HISS gives iridium incorporated on the niobium sublattice (IrNb) in M-GdNbO₄ (1 in 4) a computed HOMO-LUMO energy gap ΔEHL of 2.434 eV, a M_tot per cell of 30 μ_B and a maximum atom-resolved spin moment of 6.940 μ_B.

r2SCAN predicts that molybdenum incorporated on the gold sublattice (MoAu) in L12-ordered Au₃Cu (1 in 24) has a lattice constant a of 4.013 angstrom, an average bond length at the dopant site (12 nearest neighbors) of 2.816 angstrom and a relative variation of the volume per atom of 0.035 %.

r2SCAN gives Mg4HfZr3Ni8 (I4/mmm) an electronic DOS in a window of about ±0.4 eV centered on the Fermi energy of 0.714 states/eV per atom and a MgZrNi₂–MgHfNi₂ mixing energy (P4/mmm endmembers as reference) of 0.546 meV/atom.

PBEsol gives In substituting for Sc (site 3 of 3) in Sc5S6 (C2/m) (1 in 15) an electronic DOS in a window of about ±0.4 eV centered on the Fermi energy of 0.412 states/eV per atom.